With DFT-r2SCAN, we obtain for hexagonal C₂MgSSc₄ (P-6m2, no. 187) a density of states within about 0.4 eV of the Fermi level of 0.462 states/eV per atom.
Calculations on Sn_Sb in monoclinic AsSbSe₂Y₄ (P2/m, no. 10) (1 out of 4) with DFT-HSE06 yield a density of states within about 0.4 eV of the Fermi level of 0.291 states/eV per atom.
Calculations on Va_Ni⁰ (next to 4 Co, 5 Ge and 4 Ni) in orthorhombic CoGeNi (Pmc2₁, no. 26) (supercell of 24 atoms) with DFT-HSE06 yield a density of states within about 0.4 eV of the Fermi level of 0.378 states/eV per atom.
Calculations on tetragonal CdZr (P4/nmm, no. 129) with DFT-HSE06 yield a density of states within about 0.4 eV of the Fermi level of 0.581 states/eV per atom.
With DFT-r2SCAN, we obtain for Ni_Cr (site 2 of 3) in trigonal Cr₂Se₃ (P-31c, no. 163) (1 out of 16) a density of states within about 0.4 eV of the Fermi level of 0.204 states/eV per atom, a net spin moment of the cell of 46.03 μB and a largest spin moment on one atom of 3.154 μB.
With HSE12s, we obtain for Li_Ti in NiAs-type SeTi (P6₃/mmc, no. 194) (1 out of 18) a density of states within about 0.4 eV of the Fermi level of 0.495 states/eV per atom.
With DFT-HSE06, we obtain for tetragonal RhSn₄ (I4₁/acd, no. 142) (remark: doubtful) a density of states within about 0.4 eV of the Fermi level of 0.306 states/eV per atom.
Calculations on Ru_Fe (site 1 of 3) in orthorhombic Fe₃Ni₁₁PdPt (Pmm2, no. 25) (1 out of 6) with r2SCAN+rVV10 yield a density of states within about 0.4 eV of the Fermi level of 0.819 states/eV per atom, a spin polarisation near the Fermi level of -62.98 %, a net spin moment of the cell of 35.76 μB and a largest spin moment on one atom of 3.295 μB.
With HSEsol+SOC, we obtain for I substituting for S in 1T-TaS2 (P-3m1) (5.56% I) a density of states within about 0.4 eV of the Fermi level of 0.218 states/eV per atom.
Calculations on Ta2V2GeSi (P4mm) with TPSS yield a density of states within about 0.4 eV of the Fermi level of 0.554 states/eV per atom.
Calculations on tetragonal Pd₉Sc₂Te (P4/mmm, no. 123) with DFT-HSE06 yield a density of states within about 0.4 eV of the Fermi level of 0.364 states/eV per atom.
With DFT-HSE06, we obtain for Pd_Y⁰ (8-fold site) in orthorhombic Ir₂PdY₃ (Cmmm, no. 65) (supercell of 24 atoms) a density of states within about 0.4 eV of the Fermi level of 0.367 states/eV per atom.
With r2SCAN+D3(BJ)-ATM, we obtain for monoclinic Al₂Ca₃Si₂ (C2/m, no. 12) a density of states within about 0.4 eV of the Fermi level of 0.279 states/eV per atom.
With DFT-PBEsol, we obtain for a neutral Au vacancy (next to 6 Sb) in Au4GeSb3 (Pm-3m) (32-atom cell) a density of states within about 0.4 eV of the Fermi level of 0.443 states/eV per atom.
Calculations on Va_Au⁰ in tetragonal AuTi₂ (I4/mmm, no. 139) (supercell of 27 atoms) with rMS-RPBEl yield a density of states within about 0.4 eV of the Fermi level of 0.717 states/eV per atom.
With TM, we obtain for WAu5Pd2 (Fmmm) a density of states within about 0.4 eV of the Fermi level of 0.666 states/eV per atom.
With DFT-HSE06, we obtain for Va_Ca⁰ (18-fold site) in triclinic CaPt₅Sb (P-1, no. 2) (supercell of 42 atoms) a density of states within about 0.4 eV of the Fermi level of 0.482 states/eV per atom.
Calculations on rhombohedral Pd₃Se₈ (R-3, no. 148) with DFT-r2SCAN yield a density of states within about 0.4 eV of the Fermi level of 0.547 states/eV per atom.
Calculations on Va_Ni⁰ in tetragonal CuNb₆Ni (I4/mmm, no. 139) (supercell of 32 atoms) with DFT-r2SCAN yield a density of states within about 0.4 eV of the Fermi level of 0.938 states/eV per atom.
Calculations on Pb_Bi (site 2 of 2) in tetragonal Bi₃La₄Te (I4/mmm, no. 139) (6.67% Pb doping) with DFT-PBEsol yield a density of states within about 0.4 eV of the Fermi level of 0.335 states/eV per atom.
With SOGGA, we obtain for tetragonal Cu₂HfSn₄Zr (P4mm, no. 99) a density of states within about 0.4 eV of the Fermi level of 0.416 states/eV per atom.
With r2SCAN+D3(BJ), we obtain for Sb_Se (next to 3 Ta) in trigonal MoS₃SeTa (P3m1, no. 156) (1 out of 6) a density of states within about 0.4 eV of the Fermi level of 0.347 states/eV per atom.
With DFT-r2SCAN, we obtain for Ni_Cr in monoclinic CrN₂W (Cm, no. 8) (1 out of 8) a density of states within about 0.4 eV of the Fermi level of 0.320 states/eV per atom, a spin polarisation near the Fermi level of -5.93 %, a net spin moment of the cell of 3.393 μB and a largest spin moment on one atom of 2.936 μB.
Calculations on S_P in hexagonal CrP (P-6m2, no. 187) (25% S doping) with DFT-PBEsol yield a density of states within about 0.4 eV of the Fermi level of 0.573 states/eV per atom.
Calculations on Se_O (6-fold site) in orthorhombic Cu₂O₃Sr (Cmmm, no. 65) (1 out of 18) with vdW-DF yield a density of states within about 0.4 eV of the Fermi level of 0.311 states/eV per atom.
Calculations on monoclinic Cr₂Nb₂Ti₃ (C2/m, no. 12) with DFT (LDA) yield a density of states within about 0.4 eV of the Fermi level of 1.341 states/eV per atom.
Calculations on Ge substituting for Si (site 5 of 5) in TaW4Si10 (I4/mmm) (5% Ge) with DFT-r2SCAN yield a density of states within about 0.4 eV of the Fermi level of 0.164 states/eV per atom.
With DFT-PBEsol, we obtain for Va_Zr⁰ in cubic NScZr₃ (Pm-3m, no. 221) (supercell of 35 atoms) a density of states within about 0.4 eV of the Fermi level of 0.936 states/eV per atom.
Calculations on Lu_Yb (3-fold site) in orthorhombic CdCu₂Yb₅ (Fmmm, no. 69) (1 out of 20) with DFT-HSE06 yield a density of states within about 0.4 eV of the Fermi level of 0.511 states/eV per atom.
Calculations on Cu substituting for Ru in RuCoNi2 (P-6m2) (25% Cu) with DFT-HSE06 (remark: doubtful: the cell isn't fully relaxed) yield a density of states within about 0.4 eV of the Fermi level of 0.327 states/eV per atom, a spin polarisation near the Fermi level of -2.32 %, a net spin moment of the cell of 16.58 μB and a largest spin moment on one atom of 2.279 μB.
With DFT-HSE06, we obtain for La4Pd2Sn5 (C2/m) a density of states within about 0.4 eV of the Fermi level of 0.386 states/eV per atom.
Calculations on Ru_Co⁰ (next to 4 Co, 4 Ru and 4 Ta) in tetragonal Co₃Ru₃Ta₂ (P4mm, no. 99) (supercell of 32 atoms) with AM05 yield a density of states within about 0.4 eV of the Fermi level of 1.119 states/eV per atom.